Simulation summary

According to PBEsol at r2SCAN's lattice, the Ti–H complex (Ti_Si–H_i) in beta-Si3N4 (P6_3/m) (charge -2, Cs symmetry, local vibrational mode: the 2nd highest of 7) has a harmonic vibrational frequency (84-site supercell, single k-point) of 1569 cm^-1.
At the DFT (PBEsol) level, the band of the Si-O stretch of OH bonded to Si (mixed with the motion of the slab's own bonds; bend of OH bonded to Si; one mode per cell) at the reacting site after the step O-H* + SiHCl3 → O-SiHCl2* + HCl on amorphous SiO2 surface with 4.1 OH groups per nm² (1.5 nm² surface cell) (remark: such values missed their lab check in r2SCAN+rVV10; one small patch, and a learned potential made the glass; the product may have lower forms; less sure, as it couples to atoms that were held) shows a band position (harmonic approximation) of 941 cm^-1.
At the rev-vdW-DF2 level, the band of the wag of PH2 bonded to Si (one mode per cell) at the reacting site after the step PH3(g) → PH2* + H* (at the two atoms of one dimer (bare Si and bare Ge)) on silicon (001) (clean, 2x1 reconstruction) (2.4 nm² surface cell) (remark: the product may have lower forms) shows a band position (harmonic approximation) of 628 cm^-1.
At the RPBE at r2SCAN's lattice level, the C–C complex (C_Si–C_i) in 4H-SiC (P6_3mc) (4H polytype, charge +1, Cs symmetry, local vibrational mode: the highest of 7, shared by the defect's C and C) shows a harmonic wavenumber ν̃ of 1406 cm^-1.